Calculated properties

Calculations on the point defect Y_C in 3C-CSi (charge +3, Y relaxed off the site) with HSE06 hybrid DFT (remark: from a small supercell, whose images affect the defect strongly) yield an on-site force constant of Y (softest direction) of 8.0 eV/Å², an on-site force constant of Y (intermediate direction) of 19.1 eV/Å² and an on-site force constant of Y (stiffest direction) of 31.7 eV/Å².